compound, space group, method, hole effective mass mh* harmonically averaged over directions [m₀]
PtSnSe3, C2/m, rev-vdW-DF2, 1.297